DFT results

Compound, Space group, System, Functional, Result
EuRuSi2, P21/m, "partner: Al(001), face: (0 0 1)", DFT (r2SCAN), work of adhesion to Al(001) by r2SCAN 2.26 J/m²; wetting ratio with Al(001) by r2SCAN 1.053; energy of the interface with Al(001) by r2SCAN 0.22 J/m²
orthorhombic MnLaSi2, #63, -, DFT (r2SCAN), work of adhesion to Al(001) by r2SCAN 2.33 J/m²
monoclinic OsEuSi2, #11, "partner: Al(001), face: (0 0 1)", DFT (r2SCAN), work of adhesion to Al(001) by r2SCAN 2.01 J/m²; wetting ratio with Al(001) by r2SCAN 0.938; energy of the interface with Al(001) by r2SCAN 0.37 J/m²
tetragonal InZr2Sc, #139, -, DFT (r2SCAN), work of adhesion to Al(001) by r2SCAN 3.23 J/m²; wetting ratio with Al(001) by r2SCAN 1.507